Calculated properties

* bare W(110) surface, surface W atom (bonded to H and 10 W, and to C of the adsorbate; level with the adsorbate-free surface's top heavy atom) beside the adsorbed product of the step Me* → CH2* + H* (earlier: Me is adsorbed alone), θ = 0.88 nm⁻²: r²SCAN on r²SCAN+rVV10 geometries (remark: the product may have lower forms) W Bader charge (ground state) 0.20 e, Q_Bader of W (final state, incl. core-hole charge) -0.37 e
* bare (-111) surface of monoclinic ZrO2, W atom (bonded to 6 F, and to O of the surface) of intact adsorbed WF6, θ = 0.75 nm⁻²: r²SCAN on r²SCAN+rVV10 geometries (remark: at best metastable, as a reacted form is lower; less sure, as electrons probably drifted into a level that the hole pulls down) Q_Bader of W (final state, incl. core-hole charge) 3.11 e, Bader electron gain ΔN of the adsorbate in response to core ionization (overestimates the transferred charge) 0.64
* amorphous Al2O3 surface at a coverage of 7.2 OH per nm², W atom (in F5W; bonded to 5 F, and to O of the surface) of the adsorbed product of the step O-H* + WF6 → O-WF5* + HF, θ = 0.90 nm⁻²: r²SCAN on r²SCAN+rVV10 geometries (remark: one small patch, and a learned potential made the glass; the surface is metastable, as it has a lower form; the product may have lower forms; less sure, as electrons probably drifted into a level that the hole pulls down) Q_Bader of W (final state, incl. core-hole charge) 3.18 e, Bader electron gain ΔN of the adsorbate in response to core ionization (overestimates the transferred charge) 0.44
* NbSi2 [P6222], W_{Nb}: DFT-r2SCAN partial charge on tungsten from Bader analysis 0.20 e, W site moment, m(W) 0 Bohr magnetons, V_rel -4.0 Å^3, shortest tungsten-silicon distance 2.59 Å, shortest tungsten-niobium distance 3.25 Å
* MoSi2 [I4/mmm], cleavage through a sheet of W on Mo sites in the (001) plane, C11b structure, 2.44 W per nm² or 1 per 4 primitive cells of the plane, neutral cell, cut between atomic planes 1.33 Å apart, with Si outermost on both sides, with W in the crystal before cleaving: DFT-r2SCAN partial charge on tungsten from Bader analysis 0.01 e, shortest tungsten-silicon distance 2.606 Å, length increase ΔL perpendicular to the sheet -0.01 Å
* AlRh [Pm-3m], W_{Al}: DFT-r2SCAN partial charge on tungsten from Bader analysis 0.98 e, W site moment, m(W) 0 Bohr magnetons, V_rel 6.7 Å^3, shortest tungsten-rhodium distance 2.59 Å, shortest tungsten-aluminum distance 3.00 Å
* 2H-WSe2, (Mo_{W} + H_{i}) complex, 2H structure, lattice parameters fixed at measured values, net charge +1: DFT-r2SCAN net atomic charge from Bader analysis for one W atom 0.9 Å from the center of the defect 1.17 e, average net Bader charge of 4 selenium atoms at a distance of 2.3 Å from the defect centre -0.50 e, average net Bader charge of 4 selenium atoms at a distance of 3.3 Å from the defect centre -0.50 e, net atomic charge from Bader analysis for one W atom 3.4 Å from the center of the defect 1.16 e, net atomic charge from Bader analysis for one W atom 4.1 Å from the center of the defect 1.16 e, average net Bader charge of 4 selenium atoms at a distance of 4.7 Å from the defect centre -0.51 e